Within r2SCAN+rVV10 with HSE06 band edges, 1L-MoS2/1L-MoSTe (remark: this method failed a lab check: barrier for holes) is found to have a valence band offset of MoSTe with respect to MoS2 of 1.39 eV.
SnO on ZrNCl was studied in r2SCAN+rVV10 with HSE06 band edges (remark: this method failed a lab check: barrier for holes), where its valence band offset of ZrNCl with respect to SnO equals -1.31 eV.